PBEsol predicts that neutral Va_Ir (next to 8 Co and 4 Rh) in tetragonal Ir2RhCo4Ni intermetallic [P4/mmm] (32-atom cell, chemical potentials of the pure elements) has a formation energy of 1.73 eV.